Computed values

- tetragonal lanthanum palladium silicide (LaPd2Si2) (I4/mmm, tetragonal), geometry optimized at the r²SCAN level: PBEsol ρλ along the a axis at constant λ 15.1 ×10⁻¹⁶ Ω m², resistivity–mean free path product for transport along c, constant-λ approximation 8.63 ×10⁻¹⁶ Ω m², ρ·λ (constant-MFP model, with ρ taken as 3/Tr σ) 12.1 ×10⁻¹⁶ Ω m²
- hexagonal Ca-Cu-Bi compound CaCuBi (P63/mmc, hexagonal), geometry optimized at the r²SCAN level: LAK (remark: without dispersion, so weakly bound layers or chains may lie too far apart; its Fermi surface is small, so slight doping could change this greatly; it has a gap, or nearly one, in some functional, so may be no metal) ρλ along the a axis at constant λ 488 ×10⁻¹⁶ Ω m², resistivity–mean free path product for transport along c, constant-λ approximation 1750 ×10⁻¹⁶ Ω m², ρ·λ (constant-MFP model, with ρ taken as 3/Tr σ) 643 ×10⁻¹⁶ Ω m²
- hexagonal lead niobium sulfide (PbNbS2) (P63/mmc, hexagonal), geometry optimized at the r²SCAN level: LAK ρλ along the a axis at constant λ 18.6 ×10⁻¹⁶ Ω m², resistivity–mean free path product for transport along c, constant-λ approximation 52.8 ×10⁻¹⁶ Ω m², ρ·λ (constant-MFP model, with ρ taken as 3/Tr σ) 23.7 ×10⁻¹⁶ Ω m²
- monoclinic strontium platinum arsenide (SrPt2As2) (P21/c, monoclinic), r2SCAN-optimized geometry with lattice parameters b < c < a: r2SCAN ρ·λ (constant-MFP model, with ρ taken as 3/Tr σ) 21.4 ×10⁻¹⁶ Ω m²